DFT results

According to PBE+D3(BJ), CuPt-ordered InGaSb2 (R3m, No. 160) (remark: doubtful) has a mean density of states in a window of roughly ±0.2 eV centred on EF of 0.018 states/eV per atom. At the PET-OMat-S (machine-learned potential) level, a (010)-oriented Hf2TaNbC4 surface (C2/m, No. 12) (8.1 Å film) shows a surface energy γ of 3.14 J/m2.